According to r2SCAN molecular dynamics, the recoil ejection of HfBr2 from the surface of monoclinic HfO₂(-111), starting from the bare surface, with 2 Br put in place of O at 5.3 per nm² (kick along the outward normal to the group HfBr2 as a whole, which has 3 Hf-Br and 1 Hf-O bonds to the surface and whose Hf lies 2.07 Å below the highest atom, 1.31 nm² cell at 0 K, one trajectory after a recoil of 12.2 eV, the departing fragment being the kicked atoms with any ligands that hung on them, less any that have broken away) (remark: may be off, as the trajectory didn't conserve energy well) has a force pulling the departing fragment back (at 220.09 fs) of -2.20 eV/Å, a force pulling the departing fragment back (at 272.49 fs) of 1.94 eV/Å and a force pulling the departing fragment back (at 326.73 fs) of -1.12 eV/Å.